DFT results

MACE-MPA-0 (machine-learned potential) gives a Pd_Co center (next to 6 Co, 1 Mg and 7 Ti) in MgTi3Co4 (R-3m) (1 in 16) a substitution energy E_sub of -0.08 eV.
vdW-DF3-opt1 gives a Br_I center (next to 1 Ca and 2 Sr) in ordered Sr0.5Ca0.5I2 (P2/m) (1 in 16) a substitution energy E_sub of -0.49 eV.
N12 gives a Te_Cl center (site 2 of 2) in Fr2AsCl5 (I4mm) (1 in 20) (remark: doubtful: it includes the strain energy of another functional's geometry) a substitution energy E_sub of 2.82 eV.
DFT-r2SCAN gives a Rb_Fr center in Fr2MoAgBr6 (Fm-3m) (1 in 8) a substitution energy E_sub of 0.13 eV.
r2SCAN+D3(BJ)-ATM predicts that a Te_Si center in SiO2 (P6322) (1 in 12) has a substitution energy E_sub of 7.71 eV.
DFT-PBEsol gives an As_Bi center in tetragonal zircon BiVO4 (I41/amd) (1 in 6) a substitution energy E_sub of 1.39 eV.
DFT-HSE06 predicts that a Ti_Zr center in ZrNbSi2As2 (P4mm) (1 in 4) has a substitution energy E_sub of 0.58 eV.
WC gives a Ca_Ba center in BaAgBi (P63/mmc) (1 in 8) a substitution energy E_sub of 0.67 eV.
DFT-PBEsol gives Ga substituting for Zn (site 1 of 2) in CdZn4O5 (I-4m2) (1 in 20) a substitution energy E_sub of -1.01 eV.
SevenNet-0 (machine-learned potential) predicts that an I_Te center (site 6 of 7) in Mo3VSeTe7 (P3m1) (1 in 21) (remark: doubtful: it includes the strain energy of another functional's geometry) has a substitution energy E_sub of 0.05 eV.
DFT-PBEsol predicts that a W_Nb center in NbSi2 (P3112) (1 in 9) has a substitution energy E_sub of 0.78 eV.
MACE-MPA-0 (machine-learned potential) gives an Al_Zn center (site 1 of 3) in ordered Mg0.4Zn0.6Se0.4Te0.6 (Cm) (1 in 9) a substitution energy E_sub of 0.41 eV.